DFT results

LiU$_3$O$_8$ (lithium uranium oxide) in Amm2 was studied in r2SCAN, where its volume equals 14.3 Å³/atom.
BaMg$_4$Ga$_2$ intermetallic in Cmmm was studied in r2SCAN, where its volume equals 24.9 Å³/atom.
YSbSe$_3$ in R3m was studied in r2SCAN+rVV10, where its volume equals 27.7 Å³/atom.
Rb$_4$LuBi(IO$_3$)$_{10}$ in C2 was studied in r2SCANh, where its volume equals 17.1 Å³/atom.
Within r2SCAN, Ga$_4$O$_2$(BO$_4$)(BO$_3$) in Pmn2$_1$ is found to have a volume of 11.2 Å³/atom.
Within r2SCAN, Sr7Mn4O15 in P21/c is found to have a volume of 13.0 Å³/atom.
Within r2SCAN+rVV10, K$_2$SiSeS$_2$ in C2/m is found to have a volume of 27.9 Å³/atom.
Within vdW-DF3-opt2, TlSeS$_2$ in P1 is found to have a volume of 27.9 Å³/atom.
BaCu$_3$S$_3$ (barium copper sulfide) in Pm$\bar{3}$n was studied in HSE06, where its volume equals 19.6 Å³/atom.
Ti$_3$Tc intermetallic in Immm was studied in r2SCAN, where its volume equals 16.1 Å³/atom.
SnGe$_{26}$Te$_{27}$ in Fm$\bar{3}$m was studied in HSEsol, where its volume equals 25.9 Å³/atom.
Ag$_{16}$ZnBe$_7$Si$_8$Te$_{32}$ in I$\bar{4}$ was studied in HSEsol, where its volume equals 27.3 Å³/atom.